Simulation summary

With WC, we obtain for orthorhombic SrLaVO4 (Cmcm) (remark: doubtful: it includes the strain energy of another functional's geometry) a formation energy of -3.13 eV per atom. Calculations on Ge_Al in orthorhombic ordered Ga0.75Al0.25P (I2_12_12_1) (1 in 4) with PBEsol+D3 (remark: doubtful: it includes the strain energy of another functional's geometry) yield a substitution energy of 1.73 eV. With PBEsol, we obtain for Sn6S5 (C2/m) a density of states within about 0.4 eV of the Fermi level of 0.299 states/eV per atom. With mBEEF, we obtain for tetragonal Mg3YPd4 (P4/mmm) a density of states within about 0.4 eV of the Fermi level of 0.375 states/eV per atom. Calculations on HfTeHI (R3m) with HISS+SOC yield a mean electron effective mass of 0.48 electron masses. Calculations on B_C in hexagonal W2Cr2CN3 (P-6m2) (1 in 4) with PBEsol yield a substitution energy of -0.24 eV. Calculations on MgSn2HgTe4 (P2/m) with HSE06 yield a density of states within about 0.4 eV of the Fermi level of 0.234 states/eV per atom. Calculations on a (101) film of IrAuSn4 (about 11 Å thick ({111} on the underlying cubic axes)) with r2SCAN yield a density of states within about 0.2 eV of the Fermi level of 0.377 states/eV per atom. With PET-OMAD-S (machine-learned potential), we obtain for monoclinic Sr3Cu2Ga7 (C2/m) (remark: without LO-TO splitting) a highest zone-center phonon frequency of 226 cm⁻¹. Calculations on a sheet of monoclinic HfPt2S2Se4 (C2/m) (2 layers) with rVV10 yield an ionization potential of 5.60 eV. With r2SCAN, we obtain for Mg_i (q = 0) in rhombohedral Mg4Pd5Bi4 (R3m) (52-atom cell) a density of states within about 0.4 eV of the Fermi level of 0.324 states/eV per atom. With MS-B86bl, we obtain for Lu substituting for Ti (site 2 of 2) in D024 TiPt3 (P63/mmc) (1 in 8) a density of states within about 0.4 eV of the Fermi level of 0.448 states/eV per atom. With SevenNet-l3i5 (machine-learned potential), we obtain for monoclinic IrBi2 (C2/m) a lowest optical phonon at the zone centre (negative if imaginary) of 41.06 cm⁻¹. With r2SCAN+D3(BJ), we obtain for the (100) face of tetragonal Ba2YO3F (P4/nmm) (10.8 Å film) an ionization potential of 3.67 eV. Calculations on Mn_W in rhombohedral RbWCl6 (R-3m) (1 in 4) with PBEsol (remark: doubtful: the cells may be in different spin or electronic states, so their differences needn't come from the stated change) yield a density of states within about 0.4 eV of the Fermi level of 0.473 states/eV per atom. With rev-vdW-DF2, we obtain for monoclinic W2Re3S6Se4 (Cm) a formation energy of -0.53 eV per atom. Calculations on the (10-10) surface of TaIrCo (P63/mmc) (3.7 Å film) with HSE06 (remark: doubtful: it includes the strain energy of another functional's geometry) yield a surface energy of 2.66 J/m². Calculations on Re_Lu in M-type LuTaO4 (1 in 4) with HSE06 yield a calculated widest gap near the Fermi level of 2.458 eV, a calculated gap between filled and empty levels of 1.565 eV and a net spin moment of the cell of 2 μB. Calculations on trigonal Cr3WMo2C6 (P3m1) with r2SCAN yield a density of states within about 0.4 eV of the Fermi level of 0.285 states/eV per atom. With HSE06, we obtain for the (100) face of tetragonal Sc2Cu2In (P4/mbm) (14.3 Å film) a work function of 3.38 eV. With HSE06, we obtain for the (100) face of tetragonal Fe8Zn (I4/mmm) (8.4 Å film) a calculated band gap of 0.00 eV. With MS1, we obtain for C_N (site 1 of 3) in trigonal InGa5N3As3 (P3m1) (1 in 12) a largest spin moment on one atom of 0.091 μB. Calculations on the (010) face of monoclinic Ag2Al (P2_1/m) (8.9 Å film) with LDA yield a density of states within about 0.2 eV of the Fermi level of 0.305 states/eV per atom. Calculations on the (11-20) face of trigonal AlGeP (P3m1) (9.8 Å film) with HSE06 yield an ionization potential of 5.39 eV.